DFT results

[r²SCAN] PtCoGe2 (Pmc2_1, #26): Co 3d PDOS per atom integrated over occupied states = 8.0, occupied Co 3d band centre relative to EF = -1.83 eV, Pt 5d PDOS per atom integrated over occupied states = 8.9, occupied Pt 5d band centre relative to EF = -4.12 eV, Ge 4s PDOS per atom integrated over occupied states = 1.5, occupied Ge 4s band centre relative to EF = -9.14 eV
[r²SCAN] Ga2RuMg3 (Immm, #71): Ru 4d PDOS per atom integrated over occupied states = 7.8, occupied Ru 4d band centre relative to EF = -2.13 eV, Ga 4s PDOS per atom integrated over occupied states = 1.4, occupied Ga 4s band centre relative to EF = -6.62 eV, Ga 4p PDOS per atom integrated over occupied states = 3.0, occupied Ga 4p band centre relative to EF = -2.78 eV